First-principles data

HSE06 hybrid DFT run on KZr(HPO4)(PO4) [#13], F substituting for O, 4g (0.25, 0.29, 0.21) finished: (−1/+1) level relative to the valence band maximum = 4.78 eV, (−1/+1) level's depth below the conduction band minimum = 1.40 eV
r2SCAN+rVV10 with HSE06 band edges run on anti-CdCl2-type Cs2O, interstitial Li atom finished: (0/+1) level relative to the valence band maximum = 2.21 eV, (0/+1) level's depth below the conduction band minimum = 0.05 eV
HSE06 hybrid DFT run on tetragonal DyNbO4, Ti substituting for Nb (remark: 4f levels left out) finished: (−1/+1) level relative to the valence band maximum = 1.20 eV, (−1/+1) level's depth below the conduction band minimum = 4.26 eV
r2SCAN with HSE06 band edges run on K6Si2O7 [#14], P substituting for Si (remark: further charges may be stable) finished: (−1/+1) level relative to the valence band maximum = 4.58 eV, (−1/+1) level's depth below the conduction band minimum = 0.67 eV
HSE06 hybrid DFT run on BaCa5Te6 (barium calcium telluride) [#12], vacant Te site, Wyckoff 8j, x = 0.24, y = 0.33, z = 0.74 (remark: further charges may be stable) finished: (+1/+2) level relative to the valence band maximum = 1.34 eV, (+1/+2) level's depth below the conduction band minimum = 0.92 eV, (0/+1) level relative to the valence band maximum = 2.04 eV, (0/+1) level's depth below the conduction band minimum = 0.22 eV
r2SCAN meta-GGA run on α-Al2O3, C substituting for O complexed with an interstitial Cu atom (remark: the host may rearrange around C_O–Cu_i(+3); a level of C_O–Cu_i may be missing) finished: (+1/+3) level relative to the valence band maximum = 1.41 eV
HSE06 hybrid DFT run on ferroelectric orthorhombic ZrO2, Cr substituting for Zr finished: (−2/−1) level relative to the valence band maximum = 4.18 eV, (−2/−1) level's depth below the conduction band minimum = 1.32 eV
PBE0 run on ordered Hf0.5Zr0.5O2 [#7], vacant O site complexed with a vacant Zr site, chemically ordered alloy (remark: the host may rearrange around v_O–v_Zr(0)) finished: (−2/0) level relative to the valence band maximum = 1.89 eV
r2SCAN with HSE06 band edges run on SrSiN2 [#14], C substituting for N, Wyck. 4e, frac. coords [0.28, 0.73, 0.12] finished: (0/+1) level relative to the valence band maximum = 0.54 eV, (0/+1) level's depth below the conduction band minimum = 3.53 eV, (−1/0) level relative to the valence band maximum = 1.54 eV, (−1/0) level's depth below the conduction band minimum = 2.53 eV
r2SCAN+rVV10 with HSE06 band edges run on AgInGeTe4 [I-4], Ag vacancy finished: (−1/0) level relative to the valence band maximum = 0.03 eV, (−1/0) level's depth below the conduction band minimum = 1.32 eV
HSE06 hybrid DFT run on Na6MgS4 [P63mc], interstitial S (remark: further charges may be stable) finished: (+1/+2) level relative to the valence band maximum = 0.46 eV, (+1/+2) level's depth below the conduction band minimum = 3.10 eV, (0/+1) level relative to the valence band maximum = 0.47 eV, (0/+1) level's depth below the conduction band minimum = 3.09 eV, (−2/0) level relative to the valence band maximum = 2.62 eV, (−2/0) level's depth below the conduction band minimum = 0.94 eV
DD-RSH-CAM run on AuAsS [#29], Br substituting for S finished: (−1/+1) level relative to the valence band maximum = 0.51 eV, (−1/+1) level's depth below the conduction band minimum = 0.23 eV
r2SCAN with HSE06 band edges run on InGa2N3 (indium gallium nitride) [#36], N on the Ga site finished: (+1/+2) level relative to the valence band maximum = 1.22 eV, (+1/+2) level's depth below the conduction band minimum = 0.94 eV, (0/+1) level relative to the valence band maximum = 1.95 eV, (0/+1) level's depth below the conduction band minimum = 0.21 eV
HSE06 hybrid DFT run on BiNbO4 [P-1], interstitial Nb (remark: further charges may be stable) finished: (0/+1) level relative to the valence band maximum = 3.04 eV, (0/+1) level's depth below the conduction band minimum = 0.80 eV, (−1/0) level relative to the valence band maximum = 3.35 eV, (−1/0) level's depth below the conduction band minimum = 0.50 eV
DD-RSH-CAM run on La2Zn2O5 (lanthanum zinc oxide) [#62], Zr substituting for La finished: (−1/+1) level relative to the valence band maximum = 4.03 eV, (−1/+1) level's depth below the conduction band minimum = 0.69 eV
HSE06 hybrid DFT run on Ba2InSbO6 [#225], Si substituting for Sb finished: (−1/0) level relative to the valence band maximum = 1.15 eV, (−1/0) level's depth below the conduction band minimum = 1.47 eV